crystal; symmetry; system; functional; remark; result; expt.
an extra Ti atom in hydrogenated amorphous silicon nitride (SiN:H) with 20% H; -; mean over cells' lowest sites; r2SCAN+rVV10 on r2SCAN geometries; "not checked against measurements; the glass is a bond-switching model; inside a band"; charge-state transition level (4+/3+) referenced to the VBM -0.54 eV; -
extra Ti atom in porous organosilicate glass (SiCOH) with two methyl groups to three Si; -; averaged over cells with only the lowest-energy site of each counted; r²SCAN; "not checked against measurements; the glass is a bond-switching model"; "charge-state transition level (2+/+) referenced to the VBM 2.48 eV; charge-state transition level (+/0) referenced to the VBM 3.56 eV"; -
germanium; -; point defect Se_Ge, global-minimum configuration found for each charge state; r²SCAN; one charge would lose its carrier to a band; "charge-state transition level (2+/+) referenced to the VBM -0.01 eV; pressure dependence of the (+2/+1) level above E_V, d(E_T − E_V)/dP 8 meV/GPa; pressure derivative of the (+2/+1) level depth below the conduction-band minimum 38 meV/GPa"; Ge (Fd-3m): defect level above the valence band = 0.22 eV (single crystal, for Se, Se+ level, double donor, Hall effect)
monoclinic diarsenic triselenide; P2_1/c; point defect Ni_As, 4e position, CN = 3 (Se), average neighbour distance 2.42 Å; HSE; "less sure for a partly filled d or f shell; this method missed its lab check"; "charge-state transition level (+/0) referenced to the VBM 0.12 eV; charge-state transition level (+/0) under the CBM 1.92 eV; charge-state transition level (0/-) referenced to the VBM 0.53 eV; charge-state transition level (0/-) under the CBM 1.51 eV"; -
silicon carbodiimide nitride; Aea2; point defect Mo_C; DD-RSH-CAM; "less sure for a partly filled d or f shell; a charge may not be stable; the carriers may be the host's own"; "charge-state transition level (3-/4-) referenced to the VBM 7.24 eV; charge-state transition level (3-/4-) under the CBM 0.21 eV"; -
amorphous La2O3 with one added In atom; -; averaged over cells with only the lowest-energy site of each counted; HSE06 on r2SCAN geometries; "not checked against measurements; a learned potential made the glass; charge or spin leaves the guest in some cells; this method may prefer other sites"; charge-state transition level (+/0) referenced to the VBM 3.68 eV; -
Nb_Pt point defect in suspended monolayer 1T-PtS2; -; -; dielectric-dependent range-separated hybrid r2SCAN; such values missed their lab check; "charge-state transition level (+/0) referenced to the VBM 1.49 eV; charge-state transition level (+/0) under the CBM 1.67 eV; charge-state transition energy E(+1/0) on the absolute vacuum scale -5.78 eV; charge-state transition level (0/-) referenced to the VBM 2.74 eV; charge-state transition level (0/-) under the CBM 0.42 eV; charge-state transition energy E(0/-1) on the absolute vacuum scale -4.53 eV"; -
β-gallium sesquioxide; C2/m; O_i–In_Ga, global-minimum configuration found for each charge state; HSE; "the pair may not be bound; not checked against measurements"; "charge-state transition level (+/0) referenced to the VBM 1.47 eV; pressure dependence of the (+1/0) level above E_V, d(E_T − E_V)/dP -6 meV/GPa; pressure derivative of the (+1/0) level depth below the conduction-band minimum 52 meV/GPa"; -
2H-tungsten(IV) selenide; -; point defect V_Se, overall spin moment 0 μB when the defect charge is 0, 1 μB when it is -1; HISS; this method missed its lab check; "charge-state transition level (0/-) referenced to the VBM 1.07 eV; charge-state transition level (0/-) under the CBM 0.47 eV"; -
elemental silicon; -; C_i–Zn_Si, net magnetization 0 μB (q = 0), 1 μB (q = -1), metastable geometry for q = -1; HISS; "it has rearranged away from the named sites; the same atoms are lower as another defect; one charge would lose its carrier to a band; this method missed its lab check"; "charge-state transition level (0/-) referenced to the VBM 1.46 eV; charge-state transition level (0/-) under the CBM -0.04 eV"; -
indium gallium zinc oxide; P2/m; O_i–Al_Ga, cation-ordered cell, M = 1 μB at charge +1, M = 0 μB at charge 0; r²SCAN; "one charge would lose its carrier to a band; this method missed its lab check"; "charge-state transition level (+/0) referenced to the VBM -0.14 eV; charge-state transition level (+/0) under the CBM 1.93 eV"; -
gallium monophosphide; -; point defect Zr_Ga, overall spin moment 1 μB when the defect charge is 0, 2 μB when it is -1; DD-r2SCAN; -; "charge-state transition level (0/-) referenced to the VBM 1.95 eV; charge-state transition level (0/-) under the CBM 0.40 eV"; -
C-type lanthanum sesquioxide; -; point defect Al_La, 24d Wyckoff site with 6 oxygen neighbors, average site–O distance 2.45 Å; HSE; "the carriers may be the host's own; r2SCAN misplaces the host's 4f levels; the host's gap may be too narrow"; "charge-state transition level (0/-) referenced to the VBM 4.52 eV; charge-state transition level (0/-) under the CBM 0.43 eV"; -
aluminium nitride; -; V_N–Ca_Al, global-minimum configuration found for each charge state; HSE; not checked against measurements; "charge-state transition level (2+/+) referenced to the VBM 1.47 eV; pressure dependence of the (+2/+1) level above E_V, d(E_T − E_V)/dP -12 meV/GPa; pressure derivative of the (+2/+1) level depth below the conduction-band minimum 56 meV/GPa"; -
B1 lead monosulfide; -; point defect Bi_Pb; r2SCAN+rVV10 with HSE06 band edges + a hydrogenic model with r2SCAN's band mass; "spin-orbit coupling matters here, and is left out; this method missed its lab check"; "charge-state transition level (+/0) referenced to the VBM 0.80 eV; charge-state transition level (+/0) under the CBM 0.00 eV"; -
monoclinic ZrO2; P21/c; Pt on Zr's site, net spin 0 μB at charge 0 and 1 μB at charge -1; HSE; one charge is never the lowest (negative U); "charge-state transition level (0/-) referenced to the VBM 3.34 eV; charge-state transition level (0/-) under the CBM 1.95 eV"; -
4H-SiC; P63mc; Mg on Si's site next to a vacancy of Si, on the quasi-cubic site of Si and the quasi-cubic site of Si, net spin 0 μB at charge 0 and 1 μB at charge -1, in a metastable form at charge 0; DD-r2SCAN; "the same atoms are lower as another defect; may be a broken-symmetry spin state"; "charge-state transition level (0/-) referenced to the VBM 0.81 eV; charge-state transition level (0/-) under the CBM 2.69 eV"; -
gallium monoarsenide; -; point defect Ir_Ga, global-minimum configuration found for each charge state; HSE; the spin is unsure; "charge-state transition level (0/-) referenced to the VBM 0.83 eV; pressure dependence of the (0/-1) level above E_V, d(E_T − E_V)/dP 9 meV/GPa; pressure derivative of the (0/-1) level depth below the conduction-band minimum 108 meV/GPa"; -
rutile tin(IV) oxide; P4_2/mnm; point defect In_Sn, overall spin moment 2 μB when the defect charge is +1, 1 μB when it is 0; HISS; this method missed its lab check; "charge-state transition level (+/0) referenced to the VBM 0.94 eV; charge-state transition level (+/0) under the CBM 3.11 eV"; -
cubic zinc monosulfide; -; point defect Co_Zn; HSE; "less sure for a partly filled d or f shell; the host's gap may be too narrow; this method missed its lab check"; "charge-state transition level (0/-) referenced to the VBM 3.03 eV; charge-state transition level (0/-) under the CBM 0.34 eV"; -
ordered Ga0.25Al0.75P; P-43m; point defect Co_i, ordered alloy; G0W0@r2SCAN + r2SCAN relaxation energies; "a lower state may be missing; less sure for a partly filled d or f shell; not converged with the cell's size; not checked against measurements"; charge-state transition level (0/-) referenced to the VBM 2.32 eV; -
ordered In0.75Al0.25As; P-43m; point defect Li_In, ordered alloy; DD-RSH-CAM; "spin-orbit coupling matters here, and is left out; may be too deep; a charge may not be stable"; "charge-state transition level (0/-) referenced to the VBM 0.25 eV; charge-state transition level (0/-) under the CBM 0.90 eV; charge-state transition level (-/2-) referenced to the VBM 0.46 eV; charge-state transition level (-/2-) under the CBM 0.69 eV"; -
zinc-blende BP; F-43m; K on B's site; r2SCAN with HSE06 band edges; "not converged with the cell's size; a charge may not be stable"; "charge-state transition level (-/2-) referenced to the VBM 1.76 eV; charge-state transition level (-/2-) under the CBM 0.20 eV"; -
an extra Sn atom in amorphous Si4O5N2; -; mean over cells' lowest sites; r²SCAN; "not checked against measurements; a learned potential made the glass; charge or spin leaves the guest in some cells"; "charge-state transition level (2+/+) referenced to the VBM 1.64 eV; charge-state transition level (+/0) referenced to the VBM 2.09 eV"; -
Mn_Pt point defect in suspended monolayer 1T-PtSe2; -; -; r2SCAN+rVV10; such values missed their lab check; "charge-state transition level (0/-) referenced to the VBM 1.51 eV; charge-state transition level (0/-) under the CBM 0.07 eV; charge-state transition energy E(0/-1) on the absolute vacuum scale -4.44 eV; charge-state transition level (-/2-) referenced to the VBM 2.34 eV; charge-state transition level (-/2-) under the CBM -0.77 eV; charge-state transition energy E(-1/-2) on the absolute vacuum scale -3.61 eV"; -
ordered Hf0.5Zr0.5O2; Pc; Ta_Hf–Al_Hf, chemically ordered alloy, most stable configuration at every charge state; HSE; not checked against measurements; "charge-state transition level (0/-) referenced to the VBM 4.96 eV; pressure dependence of the (0/-1) level above E_V, d(E_T − E_V)/dP 16 meV/GPa; pressure derivative of the (0/-1) level depth below the conduction-band minimum -5 meV/GPa"; -
CuAu-I ordered In0.5Ga0.5As; -; V_In–S_As, chemically ordered alloy, most stable configuration at every charge state; DD-r2SCAN; "the spin is unsure; not checked against measurements"; "charge-state transition level (0/-) referenced to the VBM 0.15 eV; pressure dependence of the (0/-1) level above E_V, d(E_T − E_V)/dP -34 meV/GPa; pressure derivative of the (0/-1) level depth below the conduction-band minimum 133 meV/GPa"; -
gallium mononitride; -; Ga_i–In_Ga, global-minimum configuration found for each charge state; r²SCAN; not checked against measurements; "charge-state transition level (3+/+) referenced to the VBM 1.47 eV; pressure dependence of the (+3/+1) level above E_V, d(E_T − E_V)/dP 12 meV/GPa; pressure derivative of the (+3/+1) level depth below the conduction-band minimum 24 meV/GPa"; -
ordered Mg0.125Zn0.875Se; F-43m; point defect Li_Mg, ordered alloy; r2SCAN with HSE06 band edges + a hydrogenic model with r2SCAN's band mass; "the host's gap may be too narrow; this method missed its lab check"; "charge-state transition level (0/-) referenced to the VBM 0.13 eV; charge-state transition level (0/-) under the CBM 2.37 eV"; -
luzonite-type Ga0.75Al0.25As; -; point defect Re_Ga, ordered alloy; r2SCAN with HSE06 band edges; "spin-orbit coupling matters here, and is left out; less sure for a partly filled d or f shell; a charge may not be stable"; "charge-state transition level (2+/+) referenced to the VBM 0.03 eV; charge-state transition level (2+/+) under the CBM 1.65 eV; charge-state transition level (0/-) referenced to the VBM 1.63 eV; charge-state transition level (0/-) under the CBM 0.04 eV"; -
rutile magnesium difluoride; -; point defect Ni_i; HSE; "a lower state may be missing; less sure for a partly filled d or f shell; the host's gap may be too narrow; this method missed its lab check"; "charge-state transition level (2+/+) referenced to the VBM 5.09 eV; charge-state transition level (2+/+) under the CBM 4.37 eV; charge-state transition level (+/0) referenced to the VBM 7.60 eV; charge-state transition level (+/0) under the CBM 1.86 eV; charge-state transition level (0/-) referenced to the VBM 8.83 eV; charge-state transition level (0/-) under the CBM 0.64 eV"; -
CuAu-I Ga0.5Al0.5As; -; point defect Re_Al, ordered alloy; HSE; "spin-orbit coupling matters here, and is left out; less sure for a partly filled d or f shell; a charge may not be stable"; "charge-state transition level (2+/+) referenced to the VBM 0.02 eV; charge-state transition level (2+/+) under the CBM 1.82 eV; charge-state transition level (0/-) referenced to the VBM 1.76 eV; charge-state transition level (0/-) under the CBM 0.08 eV"; -